I4mm BaSrTi2O6(100) [perovskite (110)] on Fd-3m La2Zr2O7(110)
functional: r²SCAN+rVV10 with HSE06 band edges
ΔEv (film relative to the substrate): 0.34 eV
ΔEc (film relative to the substrate): -1.90 eV

KNbO3/LaAl0.25Sc0.75O3 heterostructure grown on LaAl0.25Sc0.75O3(001)
functional: a dielectric-dependent hybrid + spin-orbit coupling
remark: this method failed a lab check: barrier for electrons
ΔEc (second layer relative to the first layer): 3.271 eV

Cl_i at the SiO2/4H-SiC(0001) interface, 1.74·10¹⁴ at./cm²
functional: HSE06
remark: a nearly equal site gives another shift; energies inside the oxide are probably several eV too high; an idealized interface; this method failed its lab check
interstitial impurity energy in bulk 4H-SiC relative to the main interface site: 5.58 eV
energy of an interstitial at the interface relative to the main interface site: 0.00 eV
energy of an interstitial in bulk SiO2 relative to the main interface site: -2.24 eV

La (111)/LaInO3 (100) (orthorhombic perovskite type) stack
functional: r²SCAN+rVV10
remark: the interface didn't stay intact
vertical distance across the interface: -0.49 angstrom

R-3m PtCoO2(01-12) on P3121 Te(10-10)
functional: r²SCAN+rVV10
remark: this method failed a lab check: work of separation
separation work: 0.92 J/m²

nitrogen replacing silicon at the interface between TiSi(010) and Si(110), 1.59·10¹⁴ at./cm²
functional: r2SCAN
remark: another sort of site lies lower; a nearly equal site gives another shift; the contact is strongly strained; an idealized interface; this method failed its lab check
interfacial segregation energy (Si bulk reference): -2.19 eV
bulk-to-interface segregation energy ΔE_seg (TiSi bulk reference): -1.60 eV
partition energy ΔE_part (TiSi − Si): -0.59 eV

ZrNi3 on top of AlGaSb2 (001)
functional: r2SCAN
interfacial energy per unit area (γ_int): 0.75 J/m²

F-43m GaP(110) on I-42d ZnSnP2(110)
functional: r²SCAN+rVV10 with dielectric-dependent hybrid r²SCAN band edges
remark: not checked against measurements
ΔEv (film relative to the substrate): -0.22 eV
ΔEc (film relative to the substrate): 0.31 eV

HfRu on top of β-Ga2O3 (001)
functional: r²SCAN with HSE06 band edges
remark: this method failed its lab check
ΦBn: -0.05 eV
ΦBp: 4.24 eV

orthorhombic Y4C5 (100) grown on cubic CdSe (110)
functional: r²SCAN+rVV10
shortest film–substrate distance: 2.34 angstrom
interface dipole Δ: -1.17 eV

hexagonal TaSi2 (10-10) grown on pyrite-type RuTe2 (110)
functional: r²SCAN+rVV10
shortest film–substrate distance: 2.40 angstrom
interface dipole Δ: -0.93 eV

cubic CsH (100)/scheelite CaWO4 (001)
functional: r²SCAN+rVV10 with HSE06 band edges
ΔEv (film relative to the substrate): 3.57 eV
ΔEc (film relative to the substrate): 1.21 eV